r2SCAN+rVV10 run on amorphous Si3N4 with surface densities of 4.3 NH2 and 4.3 NH per nm², tetrakis(dimethylamido)titanium adsorbed on a full inhibitor layer of acetylacetone (enol) (bound by Hacac + NH2* → C5H7O2* + NH3; 3.4 per nm²), less one molecule per cell,, slab cell with a surface area of 1.16 nm² (remark: one patch of a glass that a learned potential made; the slab has a lower form) finished: closest Ti···O contact, Ti of the molecule to O of an inhibitor = 2.27 Å, vertical position of the precursor's Ti atom relative to the topmost non-hydrogen atom of the unperturbed layer, positive above = 2.5 Å, Bader charge of the adsorbate = -0.01 e